First-principles data

With r2SCAN meta-GGA, we obtain for Hf(P2S6)2 (I41/a) (remark: without LO-TO splitting) a top zone-centre optical mode of 628 1/cm.
Calculations on ludwigite-type BCrNi$_{2}$O$_{5}$ with r2SCAN+U (remark: without LO-TO splitting) yield a top zone-centre optical mode of 1349 1/cm.
Calculations on tetragonal Cr$_{2}$CuO$_{4}$ (I4$_{1}$/amd) with r2SCAN+U (remark: without LO-TO splitting) yield a top zone-centre optical mode of 639 1/cm.
With r2SCAN meta-GGA, we obtain for K2UO4 (I4/mmm) (remark: without LO-TO splitting) a top zone-centre optical mode of 689 1/cm.
Calculations on monoclinic AlSbSe$_{4}$ (C2/m) with r2SCAN+rVV10 (remark: without LO-TO splitting) yield a top zone-centre optical mode of 334 1/cm.
Calculations on hexagonal BaO$_{12}$Sr$_{2}$Y$_{6}$ (P$\bar{6}$) with r2SCAN meta-GGA (remark: without LO-TO splitting) yield a top zone-centre optical mode of 603 1/cm.
Calculations on monoclinic O$_{7}$TeThW (P2$_{1}$/c) with r2SCAN meta-GGA (remark: without LO-TO splitting) yield a top zone-centre optical mode of 918 1/cm.
With r2SCAN meta-GGA, we obtain for 1:2 ordered perovskite Ba$_{3}$MgO$_{9}$Ta$_{2}$ (remark: without LO-TO splitting) a top zone-centre optical mode of 812 1/cm.